Relaxed structures from a DFT study of these cases:
- bis(acetylacetonato)dicarbonylruthenium adsorbed on amorphous Al2O3 with 7.2 OH per nm²
- the reaction O-H* + Ru(acac)2(CO)2 → O-Ru(acac)(CO)2* + Hacac (Ru(acac)2(CO)2 = bis(acetylacetonato)dicarbonylruthenium) on amorphous Al2O3 with 7.2 OH per nm²
- the reaction Ru(acac)2(CO)2 → Ru(acac)2(CO)* + CO (Ru(acac)2(CO)2 = bis(acetylacetonato)dicarbonylruthenium) on amorphous Al2O3 with 7.2 OH per nm²

They can include metastable forms and reference structures, such as a clean host or a free molecule. Learned potentials proposed many of the starting structures, and made any amorphous part.

A slab (Al72H28O122), relaxed in r2SCAN+rVV10 with the first 104 atoms held:
222
Lattice="14.9465 0 0 -0.4733 14.8365 0 0 0 35" pbc="T T F"
H 10.179 3.767 6
H 2.469 11.185 6
H 1.038 0.044 6.199
H 8.275 7.462 6.199
H 3.041 3.541 6.731
H 10.277 10.959 6.731
O 0.355 0.411 6.761
O 10.582 3.503 6.829
O 7.592 7.829 6.761
O 2.872 10.921 6.829
H 12.92 3.476 7.071
H 5.21 10.895 7.071
O 3.419 3.941 7.52
O 10.655 11.36 7.52
H 5.532 0.909 7.611
H 12.769 8.327 7.611
O 12.959 4.206 7.703
H 6.51 6.627 7.696
O 5.249 11.624 7.703
H 13.746 14.045 7.696
O 0.907 3.279 7.923
O 9.609 5.759 7.856
O 8.144 10.697 7.923
O 1.899 13.177 7.856
O 2.869 1.349 8.008
O 5.553 1.782 8.013
O 10.105 8.767 8.008
O 12.79 9.2 8.013
O 9.796 0.95 8.106
Al 0.861 1.464 8.097
Al 9.611 2.621 8.104
O 7.967 3.343 8.13
Al 11.228 4.802 8.081
O 2.086 8.368 8.106
Al 8.097 8.883 8.097
Al 1.901 10.039 8.104
O 0.257 10.761 8.13
Al 3.518 12.22 8.081
O 6.423 5.827 8.281
O 13.659 13.245 8.281
Al 8.091 5.105 8.485
Al 0.382 12.523 8.485
Al 4.02 2.601 8.626
O 11.853 6.381 8.639
Al 11.257 10.019 8.626
O 4.143 13.8 8.639
O 14.057 1.818 8.656
O 6.348 9.236 8.656
Al 2.06 4.405 8.78
Al 10.14 7.227 8.85
Al 9.296 11.824 8.78
Al 2.43 14.646 8.85
Al 14.329 3.701 8.858
Al 6.619 11.12 8.858
O 3.364 5.818 9.201
O 10.6 13.236 9.201
Al 6.812 2.434 9.336
O 10.482 3.667 9.326
Al 14.049 9.853 9.336
O 2.772 11.086 9.326
Al 10.332 0.011 9.432
O 1.192 0.202 9.424
Al 2.622 7.429 9.432
O 8.428 7.62 9.424
O 5.396 3.583 9.509
O 0.506 5.039 9.528
Al 5.085 5.312 9.5
O 12.633 11.001 9.509
O 7.743 12.458 9.528
Al 12.322 12.73 9.5
O 2.82 3.28 9.972
O 10.057 10.698 9.972
Al 12.64 7.015 10.114
Al 4.93 14.433 10.114
O 6.635 0.832 10.174
Al 13.199 1.684 10.16
O 8.344 5.219 10.245
O 13.872 8.251 10.174
Al 5.489 9.102 10.16
O 0.634 12.638 10.245
O 11.574 0.961 10.329
O 3.864 8.38 10.329
O 13.266 3.426 10.36
O 5.556 10.844 10.36
O 3.74 0.205 10.503
O 10.977 7.623 10.503
O 8.234 2.634 10.619
O 0.524 10.053 10.619
Al 7.493 6.852 10.739
O 1.411 7.275 10.674
Al -0.217 14.27 10.739
O 8.648 14.694 10.674
Al 9.451 3.925 10.781
Al 1.741 11.344 10.781
O 5.783 6.028 10.955
O 13.02 13.446 10.955
O 13.334 5.786 11.122
O 5.624 13.205 11.122
Al 0.323 5.853 11.183
Al 7.559 13.271 11.183
O 14.385 0.993 11.252
O 6.675 8.411 11.252
Al 7.978 1.094 11.604
Al 0.268 8.512 11.604
Al 2.661 3.551 11.642
Al 9.902 10.982 11.639
Al 12.511 4.329 11.699
Al 4.8 11.746 11.701
O 10.707 4.468 11.949
O 2.995 11.886 11.951
Al 2.939 0.409 12.088
Al 11.055 0.919 12.088
Al 10.178 7.832 12.088
Al 3.335 8.338 12.081
O 1.127 4.379 12.191
O 8.62 6.937 12.212
O 8.363 11.788 12.196
O 0.906 14.353 12.214
O 4.004 4.336 12.499
O 11.246 11.758 12.503
O 9.555 1.696 12.572
O 2.818 2.097 12.575
O 0.144 6.921 12.62
O 1.837 9.12 12.568
O 10.071 9.526 12.577
O 7.385 14.335 12.623
O 12.368 2.048 12.661
Al 5.185 5.747 12.689
O 4.645 9.465 12.658
Al 12.423 13.174 12.681
O 6.636 1.691 12.766
O 13.872 9.117 12.771
Al 13.964 1.248 12.896
Al 6.234 8.656 12.896
O 3.722 6.92 13.061
O 10.978 14.341 13.07
O 11.379 7.191 13.178
O 3.667 14.604 13.181
O 6.647 4.766 13.321
O 13.867 12.197 13.344
O 12.702 4.541 13.509
O 6.23 7.065 13.53
O 4.989 11.955 13.512
O 13.467 14.498 13.54
Al 7.818 6.287 13.71
Al 0.108 13.72 13.72
Al 5.426 0.781 13.782
Al 6.653 3.106 13.829
Al 10.837 4.879 13.805
Al 12.659 8.205 13.784
Al 13.876 10.532 13.836
Al 3.129 12.297 13.808
Al 0.687 3.848 13.872
Al 7.914 11.249 13.877
O 14.49 2.519 13.959
Al 3.679 3.434 14.046
O 6.761 9.927 13.96
Al 10.88 10.816 14.029
Al 9.498 2.048 14.32
O 9.108 5.163 14.342
Al 0.34 6.881 14.325
Al 1.772 9.481 14.311
O 1.399 12.592 14.34
Al 7.585 14.287 14.329
Al 12.556 2.807 14.447
O 5.066 2.45 14.497
O 10.797 3.192 14.527
O 12.29 9.871 14.499
Al 4.842 10.216 14.457
O 3.084 10.603 14.53
H 8.693 4.245 14.651
H 0.98 11.682 14.657
O 8.087 2.925 14.791
O 2.062 3.13 14.783
O 0.109 5.207 14.806
O 0.365 10.355 14.796
O 9.27 10.499 14.79
O 7.344 12.612 14.808
O 1.329 0.056 14.933
O 9.511 0.317 14.878
O 3.977 5.085 14.903
Al 3.504 6.983 14.932
O 13.625 7.22 14.92
O 8.559 7.451 14.93
O 1.788 7.757 14.879
O 11.054 12.478 14.918
Al 10.748 14.403 14.946
O 5.92 14.631 14.916
Al 13.162 5.441 15.096
Al 5.455 12.854 15.098
O 12.284 1.126 15.18
O 4.596 8.521 15.168
O 11.386 5.76 15.341
O 3.678 13.175 15.348
Al 1.541 1.652 15.658
Al 8.746 9.036 15.675
O 13.113 3.795 15.939
H 4.028 5.034 15.875
Al 9.852 6.498 15.872
O 5.395 11.21 15.943
H 10.98 12.401 15.883
Al 2.157 13.944 15.866
H 12.312 1.155 16.146
H 4.943 8.401 16.06
H 13.921 3.409 16.337
O 3.045 0.887 16.36
O 10.244 8.279 16.398
H 6.194 10.819 16.354
O 3.596 6.67 16.687
O 10.784 14.204 16.731
O 0.366 2.228 16.797
O 7.54 9.583 16.797
H 3.643 1.182 17.046
H 10.793 8.548 17.134
H 11.588 13.99 17.205
O 9.165 5.837 17.296
H 3.031 7.153 17.289
O 1.436 13.285 17.278
H 9.264 4.913 17.518
H 0.173 1.697 17.571
H 7.389 9.081 17.599
H 1.639 12.395 17.559

A slab (Al72H28O122), relaxed in r2SCAN+rVV10 with the first 104 atoms held:
222
Lattice="14.9465 0 0 -0.4733 14.8365 0 0 0 35" pbc="T T F"
H 10.179 3.767 6
H 2.469 11.185 6
H 1.038 0.044 6.198
H 8.275 7.462 6.198
H 3.041 3.541 6.731
H 10.277 10.959 6.731
O 0.355 0.411 6.761
O 10.582 3.503 6.828
O 7.592 7.829 6.761
O 2.872 10.921 6.828
H 12.92 3.476 7.071
H 5.21 10.894 7.071
O 3.419 3.941 7.52
O 10.655 11.36 7.52
H 5.532 0.909 7.611
H 12.769 8.327 7.611
O 12.959 4.206 7.703
H 6.51 6.627 7.696
O 5.249 11.624 7.703
H 13.746 14.045 7.696
O 0.908 3.279 7.923
O 9.609 5.759 7.856
O 8.144 10.697 7.923
O 1.899 13.177 7.856
O 2.869 1.349 8.008
O 5.553 1.782 8.013
O 10.106 8.767 8.008
O 12.79 9.2 8.013
O 9.796 0.95 8.106
Al 0.861 1.464 8.097
Al 9.611 2.621 8.104
O 7.967 3.343 8.13
Al 11.228 4.802 8.081
O 2.086 8.368 8.106
Al 8.097 8.882 8.097
Al 1.901 10.039 8.104
O 0.257 10.761 8.13
Al 3.518 12.22 8.081
O 6.422 5.827 8.281
O 13.659 13.245 8.281
Al 8.092 5.105 8.485
Al 0.382 12.523 8.485
Al 4.02 2.601 8.626
O 11.853 6.381 8.639
Al 11.257 10.019 8.626
O 4.143 13.8 8.639
O 14.058 1.818 8.656
O 6.348 9.236 8.656
Al 2.06 4.405 8.78
Al 10.14 7.227 8.85
Al 9.296 11.824 8.78
Al 2.43 14.646 8.85
Al 14.329 3.702 8.858
Al 6.62 11.12 8.858
O 3.364 5.818 9.201
O 10.6 13.236 9.201
Al 6.812 2.434 9.336
O 10.482 3.667 9.326
Al 14.048 9.853 9.336
O 2.772 11.086 9.326
Al 10.332 0.011 9.432
O 1.192 0.202 9.424
Al 2.622 7.429 9.432
O 8.428 7.62 9.424
O 5.396 3.583 9.509
O 0.506 5.039 9.528
Al 5.085 5.312 9.5
O 12.633 11.001 9.509
O 7.743 12.458 9.528
Al 12.322 12.73 9.5
O 2.82 3.28 9.972
O 10.057 10.698 9.972
Al 12.64 7.015 10.114
Al 4.93 14.433 10.114
O 6.635 0.832 10.174
Al 13.199 1.684 10.16
O 8.344 5.219 10.245
O 13.872 8.251 10.174
Al 5.489 9.102 10.16
O 0.634 12.638 10.245
O 11.574 0.961 10.329
O 3.864 8.38 10.329
O 13.266 3.426 10.36
O 5.556 10.844 10.36
O 3.74 0.205 10.503
O 10.977 7.623 10.503
O 8.234 2.634 10.619
O 0.524 10.052 10.619
Al 7.493 6.852 10.739
O 1.411 7.275 10.674
Al -0.216 14.27 10.739
O 8.648 14.694 10.674
Al 9.451 3.925 10.782
Al 1.741 11.344 10.782
O 5.783 6.028 10.955
O 13.02 13.446 10.955
O 13.334 5.786 11.122
O 5.624 13.205 11.122
Al 0.322 5.853 11.183
Al 7.559 13.271 11.183
O 14.385 0.993 11.252
O 6.675 8.411 11.252
Al 7.978 1.094 11.604
Al 0.268 8.512 11.604
Al 2.659 3.553 11.642
Al 9.897 10.971 11.641
Al 12.512 4.327 11.702
Al 4.802 11.747 11.7
O 10.707 4.465 11.951
O 2.998 11.882 11.952
Al 2.94 0.41 12.088
Al 11.05 0.922 12.084
Al 10.177 7.828 12.086
Al 3.342 8.341 12.084
O 1.124 4.376 12.193
O 8.618 6.936 12.215
O 8.36 11.792 12.191
O 0.91 14.349 12.21
O 4 4.339 12.5
O 11.241 11.756 12.499
O 9.55 1.7 12.57
O 2.82 2.098 12.576
O 0.146 6.922 12.622
O 1.842 9.119 12.57
O 10.055 9.516 12.574
O 7.383 14.337 12.621
O 12.364 2.048 12.661
Al 5.182 5.75 12.686
O 4.657 9.466 12.664
Al 12.423 13.169 12.688
O 6.633 1.692 12.764
O 13.875 9.116 12.769
Al 13.954 1.242 12.898
Al 6.247 8.658 12.899
O 3.725 6.923 13.065
O 10.964 14.34 13.063
O 11.382 7.193 13.175
O 3.668 14.604 13.178
O 6.64 4.768 13.322
O 13.882 12.187 13.326
O 12.703 4.537 13.512
O 6.229 7.066 13.53
O 4.996 11.95 13.511
O 13.471 14.487 13.531
Al 7.815 6.283 13.709
Al 0.111 13.71 13.712
Al 5.422 0.784 13.781
Al 6.647 3.108 13.826
Al 10.839 4.867 13.81
Al 12.664 8.202 13.777
Al 13.886 10.529 13.835
Al 3.131 12.291 13.807
Al 0.682 3.844 13.874
Al 7.922 11.262 13.872
O 14.489 2.509 13.963
Al 3.67 3.429 14.043
O 6.789 9.919 13.973
Al 10.912 10.85 14.042
Al 9.486 2.059 14.317
O 9.111 5.163 14.335
Al 0.343 6.878 14.327
Al 1.776 9.476 14.313
O 1.403 12.584 14.341
Al 7.58 14.298 14.326
O 5.061 2.451 14.495
Al 12.558 2.797 14.462
O 10.802 3.178 14.527
O 12.298 9.867 14.503
Al 4.846 10.215 14.461
O 3.089 10.598 14.532
H 8.695 4.255 14.665
H 0.985 11.676 14.659
O 8.076 2.93 14.789
O 2.055 3.122 14.787
O 0.11 5.205 14.807
O 0.369 10.346 14.802
O 9.297 10.539 14.781
O 7.348 12.622 14.806
O 1.333 0.047 14.923
O 9.502 0.334 14.879
O 3.957 5.081 14.907
Al 3.509 6.981 14.936
O 13.627 7.22 14.92
O 1.793 7.752 14.883
O 11.204 12.499 14.905
Al 10.743 14.4 14.934
O 5.917 14.635 14.917
O 8.536 7.445 14.951
Al 13.161 5.439 15.098
Al 5.457 12.857 15.093
O 12.312 1.1 15.173
O 4.604 8.521 15.174
O 11.387 5.762 15.341
O 3.681 13.174 15.341
Al 8.757 9.057 15.638
Al 1.53 1.641 15.653
O 13.115 3.796 15.94
H 3.997 5.025 15.879
Al 9.858 6.501 15.871
O 5.403 11.214 15.941
H 11.254 12.448 15.876
Al 2.158 13.939 15.865
H 12.657 0.98 16.067
H 4.972 8.396 16.058
H 6.207 10.823 16.342
O 3.034 0.883 16.365
H 13.915 3.41 16.352
O 10.256 8.3 16.356
O 3.612 6.667 16.693
O 10.832 14.08 16.688
O 0.334 2.186 16.788
O 7.545 9.595 16.766
H 10.972 8.645 16.89
H 3.614 1.172 17.069
O 9.271 5.709 17.27
H 3.071 7.173 17.297
O 1.466 13.285 17.291
H 10.311 14.605 17.295
H 1.595 12.369 17.529
H 0.182 1.672 17.583
H 8.412 5.881 17.65
H 7.593 9.343 17.688

A slab (Al72C11H42O127Ru), relaxed in r2SCAN+rVV10 with the first 104 atoms held:
253
Lattice="14.9465 0 0 -0.4733 14.8365 0 0 0 35" pbc="T T F"
H 10.179 3.767 6
H 2.469 11.185 6
H 1.038 0.044 6.199
H 8.275 7.462 6.199
H 3.041 3.541 6.731
H 10.277 10.959 6.731
O 0.355 0.411 6.761
O 10.582 3.503 6.829
O 7.592 7.829 6.761
O 2.872 10.921 6.829
H 12.92 3.476 7.071
H 5.21 10.895 7.071
O 3.419 3.941 7.52
O 10.655 11.36 7.52
H 5.532 0.909 7.611
H 12.769 8.327 7.611
O 12.959 4.206 7.703
H 6.51 6.627 7.696
O 5.249 11.624 7.703
H 13.746 14.045 7.696
O 0.907 3.279 7.923
O 9.609 5.759 7.856
O 8.144 10.697 7.923
O 1.899 13.177 7.856
O 2.869 1.349 8.008
O 5.553 1.782 8.013
O 10.105 8.767 8.008
O 12.79 9.2 8.013
O 9.796 0.95 8.106
Al 0.861 1.464 8.097
Al 9.611 2.621 8.104
O 7.967 3.343 8.13
Al 11.228 4.802 8.081
O 2.086 8.368 8.106
Al 8.097 8.883 8.097
Al 1.901 10.039 8.104
O 0.257 10.761 8.13
Al 3.518 12.22 8.081
O 6.423 5.827 8.281
O 13.659 13.245 8.281
Al 8.091 5.105 8.485
Al 0.382 12.523 8.485
Al 4.02 2.601 8.626
O 11.853 6.381 8.639
Al 11.257 10.019 8.626
O 4.143 13.8 8.639
O 14.057 1.818 8.656
O 6.348 9.236 8.656
Al 2.06 4.405 8.78
Al 10.14 7.227 8.85
Al 9.296 11.824 8.78
Al 2.43 14.646 8.85
Al 14.329 3.701 8.858
Al 6.619 11.12 8.858
O 3.364 5.818 9.201
O 10.6 13.236 9.201
Al 6.812 2.434 9.336
O 10.482 3.667 9.326
Al 14.049 9.853 9.336
O 2.772 11.086 9.326
Al 10.332 0.011 9.432
O 1.192 0.202 9.424
Al 2.622 7.429 9.432
O 8.428 7.62 9.424
O 5.396 3.583 9.509
O 0.506 5.039 9.528
Al 5.085 5.312 9.5
O 12.633 11.001 9.509
O 7.743 12.458 9.528
Al 12.322 12.73 9.5
O 2.82 3.28 9.972
O 10.057 10.698 9.972
Al 12.64 7.015 10.114
Al 4.93 14.433 10.114
O 6.635 0.832 10.174
Al 13.199 1.684 10.16
O 8.344 5.219 10.245
O 13.872 8.251 10.174
Al 5.489 9.102 10.16
O 0.634 12.638 10.245
O 11.574 0.961 10.329
O 3.864 8.38 10.329
O 13.266 3.426 10.36
O 5.556 10.844 10.36
O 3.74 0.205 10.503
O 10.977 7.623 10.503
O 8.234 2.634 10.619
O 0.524 10.053 10.619
Al 7.493 6.852 10.739
O 1.411 7.275 10.674
Al -0.217 14.27 10.739
O 8.648 14.694 10.674
Al 9.451 3.925 10.781
Al 1.741 11.344 10.781
O 5.783 6.028 10.955
O 13.02 13.446 10.955
O 13.334 5.786 11.122
O 5.624 13.205 11.122
Al 0.323 5.853 11.183
Al 7.559 13.271 11.183
O 14.385 0.993 11.252
O 6.675 8.411 11.252
Al 7.978 1.094 11.604
Al 0.268 8.512 11.604
Al 2.661 3.546 11.643
Al 9.898 10.976 11.641
Al 12.513 4.335 11.697
Al 4.799 11.749 11.701
O 10.708 4.455 11.954
O 2.993 11.884 11.957
Al 2.928 0.4 12.094
Al 11.053 0.904 12.088
Al 10.181 7.831 12.09
Al 3.34 8.339 12.082
O 1.122 4.372 12.186
O 8.623 6.935 12.212
O 8.362 11.796 12.19
O 0.892 14.344 12.232
O 4.004 4.343 12.496
O 11.237 11.763 12.507
O 9.556 1.698 12.564
O 2.818 2.092 12.57
O 0.145 6.918 12.62
O 1.842 9.118 12.569
O 10.062 9.522 12.578
O 7.38 14.337 12.616
O 12.369 2.003 12.694
Al 5.188 5.753 12.688
O 4.654 9.46 12.666
Al 12.439 13.164 12.681
O 6.647 1.693 12.775
O 13.879 9.113 12.776
Al 13.982 1.229 12.899
Al 6.247 8.658 12.897
O 3.725 6.921 13.062
O 10.951 14.32 13.076
O 11.382 7.2 13.186
O 3.673 14.605 13.175
O 6.656 4.77 13.317
O 13.894 12.179 13.271
O 12.707 4.512 13.502
O 6.233 7.067 13.53
O 4.995 11.95 13.511
O 13.458 14.485 13.548
Al 7.823 6.289 13.711
Al 5.417 0.791 13.783
Al 6.657 3.113 13.829
Al 10.848 4.844 13.811
Al 12.664 8.211 13.79
Al 13.894 10.54 13.83
Al 3.126 12.296 13.817
Al 0.097 13.707 13.777
Al 0.685 3.837 13.865
Al 7.916 11.263 13.868
O 14.496 2.497 13.97
Al 3.691 3.454 14.045
O 6.78 9.927 13.96
Al 10.906 10.845 14.036
Al 9.483 2.056 14.304
O 9.123 5.166 14.346
Al 0.34 6.88 14.324
Al 1.777 9.478 14.312
Al 7.562 14.298 14.317
O 1.409 12.594 14.39
O 5.073 2.464 14.493
Al 12.556 2.745 14.468
O 10.804 3.163 14.542
O 12.303 9.885 14.5
Al 4.847 10.214 14.456
O 3.091 10.6 14.533
H 8.696 4.253 14.664
H 0.989 11.683 14.693
O 8.087 2.94 14.801
O 2.078 3.158 14.772
O 0.111 5.2 14.798
O 0.372 10.346 14.801
O 9.291 10.55 14.779
O 7.345 12.624 14.804
O 1.401 0.091 14.908
O 9.477 0.338 14.868
O 4.008 5.101 14.905
Al 3.508 6.985 14.929
O 13.625 7.21 14.92
O 8.554 7.456 14.933
O 1.789 7.751 14.879
O 11.157 12.51 14.946
Al 10.706 14.383 14.925
O 5.912 14.639 14.918
Al 13.176 5.418 15.076
Al 5.457 12.854 15.094
O 4.597 8.519 15.176
O 12.255 1.058 15.255
O 11.406 5.728 15.337
O 3.694 13.178 15.343
Al 8.792 9.057 15.633
Al 1.599 1.672 15.653
Al 9.89 6.521 15.838
O 13.137 3.764 15.928
H 4.062 5.048 15.876
O 5.413 11.206 15.941
H 11.222 12.323 15.898
Al 2.202 13.984 15.885
O 14.075 13.016 15.967
H 4.846 8.428 16.104
H 12.437 1.108 16.215
O 3.131 0.933 16.329
H 13.957 3.383 16.311
O 10.335 8.305 16.257
H 6.222 10.829 16.343
O 3.588 6.69 16.694
O 10.465 14.085 16.732
O 0.448 2.249 16.809
O 7.648 9.605 16.819
C 13.298 13.391 16.753
H 11.002 8.647 16.852
H 3.663 1.204 17.076
H 9.883 14.709 17.176
O 9.226 5.915 17.303
H 2.953 7.118 17.266
O 1.642 13.468 17.43
H 7.38 8.987 17.502
H 1.238 12.608 17.543
H 0.262 1.693 17.573
H 9.344 5 17.551
O 12.675 0.952 18.044
Ru 12.082 13.756 18.035
H 12.649 3.431 18.205
O 11.665 11.753 18.184
H 11.857 9.336 18.657
H 10.072 9.403 18.663
C 13.358 1.553 18.946
C 13.045 3.008 19.126
C 10.982 9.737 19.171
C 11.041 11.239 19.169
H 13.916 3.571 19.457
O 13.505 13.452 19.454
O 10.748 14.177 19.562
C 14.337 0.963 19.751
H 12.274 3.094 19.898
C 14.152 14.431 19.934
H 1.214 13.839 20.086
H 10.95 9.338 20.184
C 10.395 11.919 20.209
C 10.242 13.301 20.335
H -0.042 1.646 20.37
C 0.388 14.049 20.773
H 9.92 11.304 20.96
H 8.544 14.373 21.036
H 0.172 13.137 21.327
H 1.163 0.007 21.452
C 9.408 13.852 21.456
H 9.989 14.593 22.007
H 9.06 13.078 22.136

A slab (Al72C11H42O127Ru), relaxed in r2SCAN+rVV10 with the first 104 atoms held:
253
Lattice="14.9465 0 0 -0.4733 14.8365 0 0 0 35" pbc="T T F"
H 10.179 3.767 6
H 2.469 11.185 6
H 1.038 0.044 6.198
H 8.275 7.462 6.198
H 3.041 3.541 6.731
H 10.277 10.959 6.731
O 0.355 0.411 6.761
O 10.582 3.503 6.828
O 7.592 7.829 6.761
O 2.872 10.921 6.828
H 12.92 3.476 7.071
H 5.21 10.894 7.071
O 3.419 3.941 7.52
O 10.655 11.36 7.52
H 5.532 0.909 7.611
H 12.769 8.327 7.611
O 12.959 4.206 7.703
H 6.51 6.627 7.696
O 5.249 11.624 7.703
H 13.746 14.045 7.696
O 0.908 3.279 7.923
O 9.609 5.759 7.856
O 8.144 10.697 7.923
O 1.899 13.177 7.856
O 2.869 1.349 8.008
O 5.553 1.782 8.013
O 10.106 8.767 8.008
O 12.79 9.2 8.013
O 9.796 0.95 8.106
Al 0.861 1.464 8.097
Al 9.611 2.621 8.104
O 7.967 3.343 8.13
Al 11.228 4.802 8.081
O 2.086 8.368 8.106
Al 8.097 8.882 8.097
Al 1.901 10.039 8.104
O 0.257 10.761 8.13
Al 3.518 12.22 8.081
O 6.422 5.827 8.281
O 13.659 13.245 8.281
Al 8.092 5.105 8.485
Al 0.382 12.523 8.485
Al 4.02 2.601 8.626
O 11.853 6.381 8.639
Al 11.257 10.019 8.626
O 4.143 13.8 8.639
O 14.058 1.818 8.656
O 6.348 9.236 8.656
Al 2.06 4.405 8.78
Al 10.14 7.227 8.85
Al 9.296 11.824 8.78
Al 2.43 14.646 8.85
Al 14.329 3.702 8.858
Al 6.62 11.12 8.858
O 3.364 5.818 9.201
O 10.6 13.236 9.201
Al 6.812 2.434 9.336
O 10.482 3.667 9.326
Al 14.048 9.853 9.336
O 2.772 11.086 9.326
Al 10.332 0.011 9.432
O 1.192 0.202 9.424
Al 2.622 7.429 9.432
O 8.428 7.62 9.424
O 5.396 3.583 9.509
O 0.506 5.039 9.528
Al 5.085 5.312 9.5
O 12.633 11.001 9.509
O 7.743 12.458 9.528
Al 12.322 12.73 9.5
O 2.82 3.28 9.972
O 10.057 10.698 9.972
Al 12.64 7.015 10.114
Al 4.93 14.433 10.114
O 6.635 0.832 10.174
Al 13.199 1.684 10.16
O 8.344 5.219 10.245
O 13.872 8.251 10.174
Al 5.489 9.102 10.16
O 0.634 12.638 10.245
O 11.574 0.961 10.329
O 3.864 8.38 10.329
O 13.266 3.426 10.36
O 5.556 10.844 10.36
O 3.74 0.205 10.503
O 10.977 7.623 10.503
O 8.234 2.634 10.619
O 0.524 10.052 10.619
Al 7.493 6.852 10.739
O 1.411 7.275 10.674
Al -0.216 14.27 10.739
O 8.648 14.694 10.674
Al 9.451 3.925 10.781
Al 1.741 11.344 10.781
O 5.783 6.028 10.955
O 13.02 13.446 10.955
O 13.334 5.786 11.122
O 5.624 13.205 11.122
Al 0.322 5.853 11.183
Al 7.559 13.271 11.183
O 14.385 0.993 11.252
O 6.675 8.411 11.252
Al 7.978 1.094 11.604
Al 0.268 8.512 11.604
Al 2.66 3.547 11.643
Al 9.898 10.976 11.641
Al 12.513 4.334 11.696
Al 4.799 11.749 11.701
O 10.708 4.453 11.954
O 2.994 11.884 11.957
Al 2.928 0.4 12.094
Al 11.053 0.903 12.088
Al 10.181 7.831 12.09
Al 3.34 8.339 12.082
O 1.122 4.372 12.186
O 8.623 6.936 12.212
O 8.361 11.795 12.19
O 0.892 14.344 12.232
O 4.004 4.343 12.496
O 11.238 11.763 12.507
O 9.556 1.696 12.565
O 2.818 2.093 12.571
O 0.145 6.918 12.62
O 1.842 9.118 12.569
O 10.061 9.522 12.578
O 7.381 14.337 12.617
O 12.369 2.002 12.695
Al 5.188 5.754 12.687
O 4.654 9.46 12.666
Al 12.439 13.163 12.681
O 6.645 1.693 12.772
O 13.879 9.113 12.777
Al 13.982 1.229 12.899
Al 6.248 8.658 12.897
O 3.725 6.921 13.061
O 10.951 14.32 13.077
O 11.383 7.2 13.185
O 3.673 14.606 13.175
O 6.655 4.772 13.313
O 13.895 12.179 13.271
O 12.706 4.511 13.501
O 6.233 7.068 13.531
O 4.995 11.95 13.511
O 13.458 14.485 13.548
Al 7.823 6.289 13.711
Al 5.417 0.792 13.783
Al 6.655 3.115 13.823
Al 10.848 4.842 13.811
Al 12.665 8.211 13.79
Al 13.894 10.54 13.83
Al 3.126 12.295 13.817
Al 0.098 13.707 13.776
Al 0.685 3.837 13.865
Al 7.917 11.263 13.869
O 14.496 2.496 13.969
Al 3.691 3.454 14.045
O 6.781 9.927 13.961
Al 10.906 10.844 14.036
Al 9.483 2.056 14.304
O 9.123 5.167 14.344
Al 0.34 6.88 14.324
Al 1.778 9.478 14.312
Al 7.562 14.297 14.318
O 1.41 12.594 14.39
O 5.073 2.465 14.492
Al 12.556 2.744 14.469
O 10.804 3.162 14.543
O 12.304 9.884 14.501
Al 4.848 10.214 14.457
O 3.091 10.6 14.533
H 8.695 4.253 14.659
H 0.989 11.683 14.693
O 8.086 2.945 14.792
O 2.078 3.159 14.771
O 0.11 5.2 14.797
O 0.373 10.347 14.801
O 9.292 10.549 14.78
O 7.345 12.624 14.805
O 1.401 0.091 14.908
O 9.478 0.337 14.873
O 4.008 5.101 14.905
Al 3.507 6.985 14.929
O 13.625 7.21 14.921
O 8.552 7.454 14.936
O 1.789 7.751 14.879
O 11.162 12.509 14.945
Al 10.707 14.382 14.928
O 5.913 14.64 14.918
Al 13.176 5.418 15.075
Al 5.457 12.855 15.095
O 4.596 8.519 15.176
O 12.255 1.057 15.257
O 11.406 5.727 15.336
O 3.695 13.178 15.341
Al 8.792 9.056 15.634
Al 1.6 1.672 15.652
Al 9.889 6.517 15.84
O 13.137 3.763 15.927
H 4.063 5.047 15.876
O 5.413 11.206 15.942
H 11.228 12.324 15.897
Al 2.204 13.985 15.883
O 14.08 13.011 15.969
H 4.844 8.428 16.105
H 12.435 1.109 16.217
O 3.134 0.935 16.323
H 13.958 3.383 16.31
O 10.334 8.301 16.259
H 6.222 10.83 16.343
O 3.588 6.69 16.695
O 10.475 14.074 16.736
O 0.45 2.251 16.809
O 7.65 9.605 16.821
C 13.307 13.387 16.758
H 11.004 8.642 16.852
H 3.669 1.206 17.069
H 9.884 14.679 17.193
O 9.234 5.904 17.305
H 2.952 7.116 17.266
O 1.651 13.471 17.431
H 9.355 4.987 17.546
H 7.377 8.986 17.5
H 1.247 12.612 17.547
H 0.258 1.691 17.569
O 12.679 0.956 18.039
Ru 12.094 13.758 18.042
H 12.632 3.431 18.185
O 11.676 11.756 18.198
H 10.053 9.42 18.649
H 11.837 9.339 18.67
C 13.354 1.566 18.941
C 13.036 3.022 19.108
C 10.957 9.746 19.171
C 11.029 11.248 19.17
H 13.91 3.59 19.423
O 13.517 13.469 19.462
O 10.76 14.188 19.566
C 14.332 0.984 19.754
H 12.272 3.119 19.885
C 14.155 14.454 19.941
H 1.22 13.874 20.094
H 10.907 9.348 20.183
C 10.369 11.933 20.199
C 10.237 13.316 20.333
H -0.053 1.672 20.371
C 0.394 14.084 20.781
H 9.876 11.321 20.942
H 8.613 14.49 21.048
H 0.185 13.174 21.342
H 1.166 0.048 21.455
C 9.416 13.875 21.459
H 8.989 13.1 22.09
H 10.044 14.534 22.062
